DFT results

* Ta3Ag2 (Fmmm): r2SCAN+SOC electronic density of states near the Fermi level (within about 0.4 eV) 0.584 states/eV per atom